Calculated properties

r2SCAN-D4//ωB97X-D3(BJ) run on gaseous Ni(Me-amd)2, Me-amd: N,N'-dimethylacetamidinate finished: relative energy of the triplet state (singlet taken as zero) = 35.5 kJ/mol
r2SCAN-D4//ωB97X-D3(BJ) run on gaseous RuO(CH2CHCHCH2)(CO)2 finished: relative energy of the triplet state (singlet taken as zero) = 31.5 kJ/mol
PBE0-D3(BJ)//ωB97X-D3(BJ) run on gaseous RuO(CH3O)F3 finished: relative energy of the triplet state (singlet taken as zero) = 20.0 kJ/mol
PW6B95-D3(BJ)//ωB97X-D3(BJ) run on gaseous Ni(SiHCl2)Cl finished: relative energy of the triplet state (singlet taken as zero) = 24.3 kJ/mol